Task: estimate the HSE06 result for Ir on Zr's site in monoclinic ZrO2 in P21/c (charge +2, spin 3/2, about C1 symmetry, nucleus: Zr with 7 O at 2.03 to 2.42 Å, 3.4 Å from the atom with the most spin) (remark: hardly checked against measurements for such a metal; the isotropic part lacks core polarization).
Answer: ⁹¹Zr anisotropic hyperfine coupling constant b (A∥ = a + 2b) -0.76 MHz

Q: What does HSE06 give for the fluorine–fluorine complex (F_O–F_O) in Hf1 O4 Zr1 in Pc, monoclinic (polar orthorhombic phase, Hf and Zr in alternate (001) planes, charge -1, spin 1/2, on the O site with 1 Hf and 2 Zr at a mean 2.11 Å and the O site with 1 Hf and 2 Zr at a mean 2.11 Å, about C1 symmetry, nucleus: Zr with 5 O at 2.17 to 2.80 Å and 2 F at 2.20 to 2.32 Å, with the most spin) (remark: hardly checked against measurements for such a metal; this charge is never the stable one; the orbital term is left out, and may be large; the isotropic part lacks core polarization)?
A: The ⁹¹Zr anisotropic hyperfine coupling constant b (A∥ = a + 2b) is -13.2 MHz.